| Crystal | System | Method | Remark | Isotropic hyperfine coupling constant of ⁶⁷Zn [MHz] | b(⁶⁷Zn) (hyperfine convention A∥ = a + 2b) [MHz] |
|---|---|---|---|---|---|
| zincite (ZnO) | point defect Pt_Zn, charge -1, spin 1/2, about Cs symmetry, nucleus: Zn with 4 O at 1.96 to 1.97 Å, 5.02 Å from the atom with the most spin | r2SCAN on HSE06 geometries | the isotropic part lacks core polarization | 7.09 | 0.59 |